formula	space group	system	theory	remark	result	experimental value
sodium cadmium iridium hydride NaCdIrH₆	F4̄3m	under 5 GPa	DFT (LDA)	-	volume 8.3 Å³/atom	-
WNbCSn	P6̄m2	-	DFT-PBEsol	-	volume 15.0 Å³/atom	-
27R-SiC	-	biaxially strained by +0.8% in the (0001) plane	HSEsol	-	theoretical band gap 2.83 eV	unstrained SiC (2H, P63mc): band gap 3.3 eV (298 K, indirect, approximate)
intermetallic BaZn₂Ni	R3̄m	-	DFT (LDA)	-	volume 20.9 Å³/atom	-
Zn₃S₂Te	Imm2	-	DFT-r2SCAN	-	volume 22.3 Å³/atom	-
intermetallic TaCu₃	Pm3̄m	-	EAM (force field)	-	bulk modulus 178 GPa	-
ordered PbSe₀.₅Te₀.₅	P4/nmm	biaxially strained by +2.4% in the (001) plane	DFT (LDA)	-	volume 31.7 Å³/atom	-
tungsten selenide WSe₃	Pm3̄m	biaxially strained by +0.8% in the (001) plane	DFT-r2SCAN	doubtful: the k-mesh, or the interpolation on it, may be too coarse; without LO-TO splitting	highest zone-center phonon 228 cm-1	-
ordered Mg₀.₇₅Cd₀.₁₂₅Zn₀.₁₂₅	I4/mmm	-	LDA (VWN)	-	density of states within about 0.2 eV of the Fermi level 0.384 states/eV per atom	-
CdZnGa6	P4/mmm	-	DFT-PBEsol	-	lowest optical phonon at the zone centre (negative if imaginary) 28.17 cm⁻¹	-
K2Li2TiS4	C222	-	DFT-HSE06	-	volume 24.4 Å³/atom	-
Si₃C	C2/m	(001) plane strained biaxially by +1.5%, remaining dimensions unchanged	r2SCAN-L	-	density of states within about 0.2 eV of the Fermi level 0.241 states/eV per atom	-
strontium platinum germanide SrPtGe₃	Fmm2	-	optB86b-vdW	-	volume 21.0 Å³/atom	-
intermetallic Y₆Zn₃AlGa₂	Immm	-	DFT-HSE06	-	volume 23.0 Å³/atom	-
silver mercury aluminum sulfide AgHg₂AlS₄	I4̄2m	-	DFT-PBEsol	-	shear modulus (Hill average) 17.97 GPa; Young's modulus (Hill average) 49.44 GPa; elastic constant C11 82.78 GPa; elastic constant C12 59.76 GPa; elastic constant C13 59.05 GPa	-
intermetallic VW₃	P4/mmm	-	MACE-MPA-0 (machine-learned potential)	-	formation energy -0.08 eV/atom	-
La₃GeS₂	P3̄m1	-	DFT-PBEsol	-	volume 26.3 Å³/atom	-
zinc tin antimonide Zn₄SnSb	P4/mmm	-	DFT-HSE06	-	lowest optical phonon at the zone centre (negative if imaginary) 26.76 cm⁻¹	-
calcium manganese chloride CaMnCl₆	C2	-	rVV10	-	electron effective mass 1.57 m_e	-
InGa5Bi6	P3m1	-	r2SCAN+D3(BJ)+SOC	-	volume 33.0 Å³/atom	-
tin molybdenum sulfide SnMoS₄	R3m	-	vdW-DF3-opt1	-	formation energy -0.55 eV/atom	-
zinc gallium sulfide Zn₂Ga₂S₅	P3̄m1	-	r2SCAN+D3(BJ)	doubtful	electron effective mass 0.22 m_e	-
lithium yttrium rhodium antimonide LiYRhSb	F4̄3m	-	DFT (LDA)	-	volume 17.2 Å³/atom	-
β-Ta₂H	-	-	DFT-r2SCAN	-	theoretical band gap 0.00 eV	-